Calculated properties

| Compound | Space group | Case | Functional | Result |
|---|---|---|---|---|
| Cu2RhBr6 | R-3 | - | HSE06+D3(BJ) | magnetic moment per atom 0.1 μB per atom |
| BaTeSe2 | P4mm | - | LDA | average volume per atom 29 Å³/atom |
| ordered GaAsSe₁.₅Te₁.₅ | No. 10 | - | r²SCAN+D3(BJ) | elastic-constant Debye temperature T_D 212.0 K |
| LiCo2IO6 | R3 | +1.5% biaxial strain in the (10-10) plane | r2SCAN | energy difference ΔE with respect to the unstrained lattice 2.923 meV/atom; average in-plane stress (σ_xx + σ_yy)/2 (tensile > 0) 3.468 GPa |